When the loss of one O atom from adsorbed N2O to the Ir(111) surface, leaving N2* and O*, at a chlorine precoverage of 7.8 atoms per nm² (1.03 nm² cell) is calculated with harmonic transition-state theory on rev-vdW-DF2 (remark: this method missed its lab check on clean surfaces' barriers; the layer rearranges into a higher form than its reference, and a lower one may exist; the search may have missed a lower arrangement of the layer), the log10 of the forward rate coefficient in s⁻¹ at 200 °C is 6.4, the log10 of the forward rate coefficient in s⁻¹ at 300 °C is 7.0, the log10 of the forward rate coefficient in s⁻¹ at 400 °C is 7.5, the log10 of the reverse reaction rate per site in s⁻¹ at unit coverages and 300 °C is -3.3 and the log10(reaction probability per collision from the gas) at 300 °C, site blocking by the layer ignored is -5.9.
When the elementary step HCHO* → HCO* + H* over Ru(0001) in the presence of 1.3 adsorbed PhEt molecules per nm² (1.59 nm² cell, PhEt: ethylbenzene) is calculated with harmonic transition-state theory on r2SCAN+rVV10//rev-vdW-DF2 (remark: the same calculation in rev-vdW-DF2 missed its lab check on clean surfaces' barriers), the log10 of the forward rate coefficient in s⁻¹ at 200 °C is 11.1, the log10 of the forward rate coefficient in s⁻¹ at 300 °C is 11.4 and the log10 of the forward rate coefficient in s⁻¹ at 400 °C is 11.7.
When CH3CH(CH3)OH(ads) → CH3CH(CH2)OH(ads) + H(ads) on Rh(111) with 1.3 nm⁻² of preadsorbed hexafluoroacetylacetonate (1.57 nm² cell, hfac: hexafluoroacetylacetonate) is calculated with harmonic transition-state theory on optB88-vdW//rev-vdW-DF2 (remark: the same calculation in rev-vdW-DF2 missed its lab check on clean surfaces' barriers; may be too fast, as any rise to the separated fragments isn't counted), the log10 of the forward rate coefficient in s⁻¹ at 200 °C is 6.8, the log10 of the forward rate coefficient in s⁻¹ at 300 °C is 7.9 and the log10 of the forward rate coefficient in s⁻¹ at 400 °C is 8.6.